Hf2O10Pb3(40-1) surface (P2_1/c) by DFT (r2SCAN) (remark: perhaps lowered by a distortion) -> γ_surf 1.2 J m⁻²
Bi2GeO5 (Cmc21), (111) surface by DFT (r2SCAN) -> γ_surf 0.9 J m⁻²
AlCuLi2P2(100) surface (P-4m2) by DFT (r2SCAN) -> γ_surf 0.7 J m⁻²
Pt7Y6Zn(4-3-11) surface (R-3) by DFT (r2SCAN) -> γ_surf 1.2 J m⁻²
KLi6Na2Sb3(031) surface (Immm) by DFT (r2SCAN) -> γ_surf 0.4 J m⁻²
Al3La3Ni2Pt(30-31) surface (P-62m), spin-restricted by DFT (r2SCAN) -> γ_surf 1.2 J m⁻²
Ti2CrC3 (P63/mmc), (10-10) surface by DFT (r2SCAN) -> γ_surf 2.5 J m⁻²
AgLa3S7Sn(10-12) surface (P6_3) by r2SCAN+rVV10 -> γ_surf 0.8 J m⁻²
BaSi4O9 (P321), (11-21) surface by DFT (r2SCAN) -> γ_surf 1.2 J m⁻²
CuAlGe2N4 (Pc), (210) surface by DFT (r2SCAN) (remark: may be polar) -> γ_surf 1.9 J m⁻²
Mg2Sb2Sr6Te5(0001) surface (P-3m1) by r2SCAN+rVV10 -> γ_surf 0.7 J m⁻²
NiRhV(110) surface (Imm2) by DFT (r2SCAN) -> γ_surf 2.3 J m⁻²
LiTlSe2 (I-42d), (101) surface by DFT (r2SCAN) -> γ_surf 0.4 J m⁻²
Y5Ge4Se14 (P1), (010) surface by r2SCAN+rVV10 -> γ_surf 0.5 J m⁻²
AlAs2Ca3LiSe2(10-2) surface (P2/m) by r2SCAN+rVV10 -> γ_surf 0.7 J m⁻²
GeHf2S4Se(10-16) surface (P3m1) by DFT (r2SCAN) (remark: may be polar) -> γ_surf 0.5 J m⁻²
tetragonal iron hemiboride(211) surface by DFT (r2SCAN) -> γ_surf 2.6 J m⁻²
Bi2Cu3LuO3Se3(201) surface (Pmmn) by DFT (r2SCAN) -> γ_surf 0.5 J m⁻²
Ga29Ho15Sb(20-1) surface (Cm) by DFT (r2SCAN) -> γ_surf 1.2 J m⁻²
Hf3Mo2Si3(10-10) surface (P6_3/mcm) by DFT (r2SCAN) -> γ_surf 2.4 J m⁻²
AgCu7(111) surface (Pmmm) by DFT (r2SCAN) -> γ_surf 1.5 J m⁻²
NaIrS2 (P-3m1), (10-12) surface by DFT (r2SCAN) -> γ_surf 0.8 J m⁻²
AlNaP2Sn(0001) surface (P3m1) by r2SCAN+rVV10 (remark: may be polar) -> γ_surf 0.6 J m⁻²
magnesium aluminium oxide spinel(100) surface (Fd-3m), alternative termination by r2SCAN+rVV10 -> γ_surf 1.9 J m⁻²; vs experiment: MgAl2O4 (spinel, Fd-3m): mean surface energy = 1.8 J/m² (surface enthalpy, derived indirectly, oxide melt solution calorimetry)